Calculated properties

Calculations on Bi on S's site in Ge4Se3S (space group P-1) (an ordered alloy) with DD-RSH-CAM (remark: a further charge may be stable; this method missed its lab check) yield a minimum stable charge state of -1 e. With r2SCAN+rVV10, we obtain for SiMe3Cl adsorbed on bare WC(0001), ending in W (undissociated, 1.14 molecules/nm²) (remark: at best metastable, as a reacted form is lower in r2SCAN+rVV10) a deformation energy of the surface of 0.04 eV, a ΔE<sub>def</sub> of the adsorbate of 0.06 eV, an interaction energy between the deformed adsorbate and the deformed surface of -0.84 eV and a non-local dispersion part of the adsorption energy of -0.47 eV. Calculations on EtSH adsorbed on graphite(0001) (coverage 0.77 per nm², intact) with r2SCAN+rVV10 yield a shortest non-bonded adsorbate H to surface C distance of 2.79 Å. With r2SCAN with a full core hole, we obtain for an O atom (neighbours Zn at 2.01 Å (which has 4 O), Zn at 2.02 Å (4 O), In at 2.07 Å (4 O), Zn at 2.13 Å (5 O); 2.55 Å from the defect) at an O vacancy (charge 0; the missing O was bonded to 3 In and 2 Zn; nearest metals In at 1.5 Å, Zn at 2.2 Å, Zn at 2.3 Å, In at 2.6 Å and In at 2.6 Å) in amorphous InZnO_x (In/Zn = 1/5) (remark: such values missed their lab check; a learned potential made the glass) a chemical shift of the O K absorption edge onset vs. the same atom with the defect absent of -0.98 eV and an O K-edge absorption centroid shift relative to the same atom without the defect of -0.36 eV. With transition-state theory on HSE06-D3(BJ)//r2SCAN+rVV10, we obtain for the etch step (*Si)(*SiH)Si(OH)2 + H2O(g) → (*Si)Si(OH)3 + *SiH2 (H2O breaking the Si-Si chain bond; once the site has reacted with 1 H2O) on H-terminated Si(110) (one H per surface Si atom) (1.25 nm² surface cell) (remark: r2SCAN+rVV10 missed its lab check on barriers) a log base 10 of the number of barrier crossings per second per open site from the gas at 25 °C and 1 Torr of -19.0, a log base 10 of the number of barrier crossings per second per open site from the gas at 250 °C and 1 Torr of -10.1, a log base 10 of the number of barrier crossings per second per open site from the gas at 600 °C and 1 Torr of -5.1, a log10(k/s⁻¹) for barrier crossing from the adsorbed state at 25 °C of -15.6, a log10(k/s⁻¹) for barrier crossing from the adsorbed state at 250 °C of -3.9 and a log10(k/s⁻¹) for barrier crossing from the adsorbed state at 600 °C of 2.4. With HSE06 (relaxed in HSE06), we obtain for interstitial H in amorphous In-Al-Zn oxide (In:Al:Zn = 3:1:2) (mean over sites) (remark: a learned potential made the glass; not checked against measurements; leaves out levels buried in the valence band, so may be too shallow; some of its traps are shallow in r2SCAN, and may ionise in a larger cell) an occupied Kohn–Sham defect level relative to the CBM, q = -1, hydroxyl beside two trapped electrons of -0.87 eV. Calculations on the reaction AsH3(g) → AsH2* + H* (dissociative adsorption; AsH2 goes to the Ga atom and H to the Sb atom) at two bonded surface atoms (bare Ga and bare Sb) on clean GaAs (110) (1.35 nm² surface cell) with rev-vdW-DF2//r2SCAN+rVV10 (remark: r2SCAN+rVV10 missed its lab check on barriers) yield an activation barrier relative to the adsorbed state of 1.01 eV, a ΔE‡ measured from the infinitely separated reactants of 0.51 eV and a reverse barrier of 0.52 eV. Calculations on a freestanding 1.1 nm thick membrane with (100) surface orientation, made of cubic AuAl<sub>2</sub> (space group Fm-3m) (7-atomic-layer slab, Al termination on both surfaces, 300 K, current ∥ [011]) with DFT-r2SCAN (remark: not checked against measurements) yield a Sharvin conductance per unit width of 9.85 G₀/nm, a ballistic conductance per unit cross-sectional area of 0.693 ×10¹⁵ S/m², a ratio of ballistic conductance per cross-sectional area to that of the bulk of 0.973 and a ratio of electrical conductivity to that of the bulk for a common constant relaxation time of 0.854. With DFT-HSE06, we obtain for the polar Pca2₁ phase of HfO<sub>2</sub> with 3.12 cat.% Y and 3.12 cat.% V (relaxed lattice parameters and positions (zero stress), one Hf<sub>30</sub>YVO<sub>64</sub> SQS, no configurational averaging) an average clamped static dielectric constant of 23.3, an ε<sub>aa</sub>(0) at fixed strain, a being the long axis of 19.9, a clamped static relative permittivity along b of 25.4 and a low-frequency dielectric constant along [001], the polar axis, at constant strain of 24.5. Calculations on Hf replacing Ga near the interface of an amorphous HfO<sub>2</sub> layer on amorphous InGaZnO<sub>4</sub> (z = 1.1 Å into a-InGaZnO<sub>4</sub> (z = 0 at interface 1), bonding neighbors: 5 O) with DFT-HSE06 (remark: one site in one model; shallow levels aren't counted) yield a stable charge state across the a-InGaZnO<sub>4</sub> band gap of 1 e. With DFT-HSE06, we obtain for a defect pair of a F substitutional on O and a La substitutional on Hf in orthorhombic HfO<sub>2</sub> (space group Pca2<sub>1</sub>) (charge -1, spin 1/2, on the O site with 3 Hf at a mean 2.10 Å, about C1 symmetry, nucleus: O with 4 Hf at 2.12 to 2.22 Å, 2.12 Å from the atom with the most spin) (remark: this charge is never the stable one; the electron may be partly the host's own) a local p-channel spin population (PAW-sphere projection) of 0.025 electrons. With DFT-HSE06, we obtain for Sn replacing Ga near the interface of an amorphous HfO<sub>2</sub> layer on amorphous InGa<sub>3</sub>Zn<sub>2</sub>O<sub>8</sub> (z = 6.3 Å into a-InGa<sub>3</sub>Zn<sub>2</sub>O<sub>8</sub> (z = 0 at interface 1), bonding neighbors: 5 O) (remark: one site in one model) a total spin moment in charge state +1 of 0.00 μB, a distance from the Sn atom to its nearest bonded neighbor, O, in the +1 charge state of 1.971 Å and an IAO atomic charge of Sn for the defect in charge state +1 of 1.77 e.